{"formula": "Na5CuO2Se", "sg": "P4/mmm, no. 123", "xc": "HSE", "theoretical least direct gap [eV]": 3.20, "theoretical band gap with spin-orbit coupling [eV]": 2.85}
{"formula": "EuScSi2O7", "sg": "C2, no. 5", "xc": "HSE", "theoretical least direct gap [eV]": 3.45}
{"formula": "Rb3Cu2CoF9", "sg": "Cm", "xc": "HSE", "theoretical least direct gap [eV]": 3.67}
{"formula": "C9H7ClN2", "sg": "P-1", "xc": "r2SCAN+rVV10", "theoretical least direct gap [eV]": 2.96}